First-principles data

Crystal, Symmetry, Case, expt., Method, Remark, Result
rhombohedral KLaSSe, No. 160, -, -, DFT-PBEsol, -, low-frequency dielectric constant 12.6
Lu, P63/mmc, +1% biaxial strain in the (11-20) plane, unstrained Lu (P63/mmc): electron–phonon coupling constant = 0.31, DFT-PBEsol, -, lowest optical phonon frequency at Γ (imaginary shown as negative) 70.59 cm⁻¹; e-ph coupling constant 0.566; electronic mean free path at T = 300 K 2.666 nm
hexagonal BaBi, No. 189, -, -, PET-OMat-S (machine-learned potential), without LO-TO splitting, highest optical phonon frequency at Γ 99 cm⁻¹
rhombohedral In5As4Sb, No. 160, "+1.5% uniaxial strain along [11-20], other dimensions held", -, PET-MAD-S 1.6 (machine-learned potential), without LO-TO splitting, highest optical phonon frequency at Γ 221 cm⁻¹
trigonal NbWMo, No. 156, -, -, DFT (LDA), -, atomic volume 15.7 Å³ per atom
In4P3Te, Pm-3m, -, -, DFT-PBEsol, -, atomic volume 22.5 Å³ per atom
rhombohedral CoSi, No. 166, -, -, GAM, -, electronic DOS in a window of about ±0.2 eV centered on the Fermi energy 0.771 states/eV per atom; mean Fermi velocity ⟨vF⟩ 3.386 10⁵ m/s
rhombohedral Ga3Al2As4Sb, No. 160, -, -, DFT-PBEsol, -, enthalpy of formation -0.30 eV atom⁻¹
orthorhombic K2OsO2BrCl3, No. 42, -, -, r2SCAN+D3(BJ)-ATM, doubtful, me* 5.44 m₀
Sc2Ge2Te7, C2/m, -, -, optB86b-vdW, -, electronic DOS in a window of about ±0.4 eV centered on the Fermi energy 0.499 states/eV per atom
orthorhombic ScPt2Zn3, No. 65, -, -, DFT (r2SCAN), -, electronic DOS in a window of about ±0.4 eV centered on the Fermi energy 0.483 states/eV per atom
LaAlS2, P21/m, -, -, DFT-PBEsol, doubtful, low-frequency dielectric constant 31.9